Simulation summary

crystal; space group; method; energy width ΔE of the hyperbolic window [eV]; average interband dielectric loss factor ε″ over the 800–2500 nm band
Ba2PdAg3Sn4; P-4m2; r2SCAN; 0.00; 28
MgAg2ZnGa2; P21/m; r2SCAN; 0.00; 55
AsPd6Sn; P4/mmm, tetragonal; r2SCAN; 0.00; 42
Fe4Rh; I4/m, tetragonal; r2SCAN; 0.00; 33
Bi2MgP2Pt7; I4/mmm, tetragonal; r2SCAN; 0.00; 46
Pt2RhY2Zn3Zr; Amm2, orthorhombic; r2SCAN; 0.00; 45
V6C3N; R3; r2SCAN; 0.00; 48
BaPt3Ag2; P6/mmm; r2SCAN; 0.00; 18
N2PSnTi4; P-6m2, hexagonal; r2SCAN; 0.00; 34
La2NiAu; P21/m; r2SCAN; 0.00; 30
Bi2Pt3Te2; C2/m, monoclinic; r2SCAN; 0.00; 44
AuBaInPd; R3m, rhombohedral; r2SCAN; 0.00; 23
AgGaIn4; I4/mcm, tetragonal; r2SCAN; 0.00; 87
HfMg2Zr4; Cmmm, orthorhombic; r2SCAN; 0.00; 56
SrY2Zn3; P4/mmm, tetragonal; r2SCAN; 0.00; 28
B2La3Pt7; R-3m, rhombohedral; r2SCAN; 0.00; 34